* Hf(CH3O)(MeCp)2(CH3)(NH2) adsorbed on Hf/N-terminated HfN(100): rev-vdW-DF2 (remark: the program warned about an electronic state; some starts fell apart, so it may be short-lived) Hf–H bond length in the adsorbate 2.18 angstrom, Hf–O bond length in the adsorbate 2.13 angstrom, C–O bond length in the adsorbate 1.43 angstrom, Hf–N bond length in the adsorbate 2.20 angstrom
* amorphous Ga-Zn-O with Ga:Zn = 1:5, Ga atom (neighbours O at 1.84, 1.85 and 1.87 Å; nearest metal Zn at 2.67 Å; 2.77 Å from the defect) with the most spin in its sphere at an O vacancy holding one H (charge 0; as H on metal; the missing O was bonded to 1 Ga and 2 Zn; nearest metals Zn at 1.8 Å, Zn at 2.1 Å, Zn at 2.7 Å, Zn at 2.8 Å and Ga at 2.8 Å): r²SCAN (remark: a learned potential made the glass; the structure isn't a minimum in HSE06; this form is never the stable one in HSE06) N_s↑ − N_s↓ in the atom's PAW sphere 0.054 electrons, p-projected spin density integrated over the atomic PAW sphere 0.067 electrons, d component of the site-projected spin magnetisation (PAW sphere) 0.022 electrons
* α-cristobalite SiO2(101) with 4.9 single silanols per nm², band of the O-H stretch of weakly hydrogen-bonded OH bonded to Si (the higher in wavenumber of 2 such; 2 modes per cell) at the reacting site after the step O-H* + HfBr4 → O-HfBr3* + HBr, 1.6 nm² cell: r2SCAN+rVV10 (remark: such values missed their lab check in r2SCAN+rVV10; the product may have lower forms; rough for a hydrogen-bonded group) anharmonic frequency (Morse estimate) 3575 cm^-1
* Cu (space group #225), substitutional Ti-Ti pair on Cu sites, 108-site supercell, 2.71 Å apart, on lattice sites 2.53 Å apart, sharing 4 host neighbours, parallel moments: r²SCAN (remark: this method missed its lab check on indium's pairs in Cu and Ag; the interaction reaches far, so further shells and periodic images may matter) binding energy (positive for attraction) -0.078 eV
* Ti at the (530)[001] Σ17 symmetric tilt GB in bcc Mo, substitutional at the most open Mo site, one solute per 0.87 nm²: r²SCAN (remark: this method missed its lab check) ΔE_seg (bulk Mo substitutional reference, negative = exothermic segregation) 0.12 eV
* Si0.5Ge0.5(100)-(2×1), with one H on each dimer atom, O atom (in C2H5O; bonded to C, and to Si of the surface) of reacted MeCHO (turned into C2H5O (with H from the slab, on Si)), coverage 0.82 per nm²: r2SCAN ΔSCF on r2SCAN+rVV10 geometries (remark: not checked against measurements; one random arrangement of the alloy; other products may be lower) core-level O 1s binding-energy shift (relative to O bonded to C in gaseous MeCHO) -2.23 eV, initial-state part of the O 1s shift (relative to O bonded to C in gaseous MeCHO) 0.33 eV, final-state (screening) part of the O 1s shift (relative to O bonded to C in gaseous MeCHO) -2.56 eV
* charge-compensated Lu-doped tetragonal ZrO2 (P42/nmc) with Lu on 6.25% of cation sites and vacancies on 1.56% of O sites, in-plane lattice fixed to the polar phase's (001) plane at -2% biaxial strain, most stable orientation of this phase, one Zr30Lu2O63 special quasirandom structure: r2SCAN+rVV10 mean atomic charge of Lu from Bader analysis 2.23 e, mean atomic charge of Zr from Bader analysis 2.69 e, mean atomic charge of O from Bader analysis -1.35 e
* wz-AlN with Si and compensating vacancies on 6.25% and 2.08% of the cation lattice sites, respectively, (0001)-oriented film at -1% biaxial strain, single Al44Si3N48 special quasirandom structure: r2SCAN+rVV10 ρ 3.314 g cm⁻³, effective frequency of polar phonons polarised perpendicular to c 685 cm^-1, effective polar phonon frequency for E ∥ c 630 cm^-1